We ran transition-state theory on rev-vdW-DF2//r²SCAN+rVV10 on the reaction HfCp(NMe2)3 → Hf(C5H5)(NMe2)2* + NMe2* (HfCp(NMe2)3 = (cyclopentadienyl)tris(dimethylamido)hafnium) at a full inhibitor layer of 1,3-dimethylimidazol-2-ylidene (bound by IMe → C5H7N2* + ½ H2; 3.8 per nm²), less one molecule per cell, on pristine Ru(0001) (1.57 nm² slab cell, gas phase at 10 Pa) (remark: not checked against measurements; a product has no bond to the surface, and might desorb; the product can fall back, so it assumes a further step that takes 1 s; with estimated vibrations) and found that its log10 of the net rate per site in s⁻¹, ignoring competing reactions (150 °C) is -31.2, its log10 of the net rate per site in s⁻¹, ignoring competing reactions (250 °C) is -29.1 and its log10 of the net rate per site in s⁻¹, ignoring competing reactions (350 °C) is -27.7.

We ran ωB97X-D3(BJ) on the reaction of Ir(CH2CHCH2)(CO)3 with CH3OH to form Ir(CH3O)(CO)3 and CH3CHCH2 in the gas phase and found that its Ir-O distance (new bond in the first product) is 1.97 Å, its Ir-O Mayer bond order (new bond in the first product) is 0.71, its Hirshfeld charge on the Ir in the first product is 0.04 e, its H-C distance (new bond in the second product) is 1.10 Å and its H-C Mayer bond order (new bond in the second product) is 0.96.

We ran BEEF-vdW on rev-vdW-DF2 geometries on an ordered monolayer of the phosphonic acid C12H24F3O3P (R-PO(OH)2 → RPO3H* + ½ H2, R = 12,12,12-trifluorododecyl) on clean molybdenum (110) surface (remark: this kind of calculation missed its lab check) and found that its packing density with the lowest energy per molecule (out of 3.58, 4.09 and 4.77) is 3.58 molecules/nm².

When an In atom (neighbours O at 2.08, 2.09, 2.13, 2.20 and 2.27 Å; nearest metal Zn at 3.11 Å; 2.35 Å from the defect) at an O vacancy (charge +2; the missing O was bonded to 3 In and 1 Zn; nearest metals In at 2.2 Å, In at 2.4 Å, Zn at 2.5 Å, In at 2.5 Å and Zn at 3.1 Å) in amorphous InGaZnO4 is calculated with LAK ΔSCF on r²SCAN geometries (remark: not checked against measurements; a learned potential made the glass; without the cell's charged background, about 0.2 eV higher per unit of positive charge), the core-level In 3d binding-energy shift (relative to its element's mean in the defect-free film) is 0.62 eV.

When an individual HCl molecule on an unsupported graphene monolayer containing a single-ring six-vacancy cluster with 6 O_C substitutions on its rim (physically adsorbed) is calculated with r²SCAN+rVV10, the distance of its centre of mass from the sheet's mid-plane is 2.22 Å, the lateral distance of its centre of mass from the defect's centre is 0.07 Å, the angle between the line from the molecule's Cl to its H and the normal that points away from the sheet is 174 degrees, the Bader charge of the molecule is 0.01 e, the shortest distance from the molecule's H to the sheet's O is 2.82 Å and the shortest distance from the molecule's Cl to the sheet's O is 3.57 Å.

We ran transition-state theory on HSE06-D3(BJ)//r²SCAN+rVV10 on the reaction O-H* + Hf(OiPr)4 → O-Hf(OiPr)3* + iPrOH (Hf(OiPr)4 = tetraisopropoxohafnium) at a full inhibitor layer of bis(dimethylamino)dimethylsilane (bound by SiMe2(NMe2)2 + H* → SiC4H12N* + C2H7N; 2.1 per nm²), less one molecule per cell, on amorphous SiO2 with 4.1 OH/nm² (1.45 nm² slab cell, gas phase at 10 Pa) (remark: not checked against measurements; an unconfirmed saddle; crowded by its periodic images; one patch of a glass that a learned potential made; the reference layer relaxed to a lower form; the slab has a lower form; with estimated vibrations) and found that its Arrhenius activation energy of the reaction from the adsorbed state (250 °C) is 0.22 eV and its log10 of the rate constant of the reaction from the adsorbed state in s⁻¹ (250 °C) is 9.4.

When the Rb + Au system (two neutral atoms in free space) (lowest electronic state found, relative to the separated-atom limit) is calculated with scalar-relativistic PBE0 (remark: not checked against measurements), the interaction energy (0.35 Å apart) is 9935.0 eV, the interaction energy (0.4 Å apart) is 6852.8 eV, the interaction energy (0.45 Å apart) is 4824.1 eV, the interaction energy (0.5 Å apart) is 3425.7 eV, the interaction energy (0.6 Å apart) is 1837.2 eV and the interaction energy (0.7 Å apart) is 1068.2 eV.

We ran DFT-HSE06 on an N vacancy near the SiO2/Si3N4 interface (site in the amorphous Si3N4 film, 3.1 Å off interface 1, CN = 3 (Si)) (remark: one site in one model; shallow levels aren't counted) and found that its stable charge with the Fermi level at the VBM of amorphous Si3N4 is 3 e and its stable charge with the Fermi level at the CBM of amorphous Si3N4 is -4 e.